Computed values

We ran r²SCAN+rVV10 with HSE06 band edges on the V (100)/MoS2 monolayer junction (remark: the sheet didn't stay whole; this method failed a lab check: a barrier's change between two contacts, against spectra) and found that its Schottky barrier to the conduction band is 1.274 eV and its Schottky barrier to the valence band is 0.804 eV.
When P6/mmm HfB2(10-11) on R-3 MgTiO3(0001) is calculated with r²SCAN+rVV10 with HSE06 band edges (remark: this method failed a lab check: a barrier's change between two metals on one substrate), the Schottky barrier to the conduction band is 1.05 eV and the Schottky barrier to the valence band is 4.21 eV.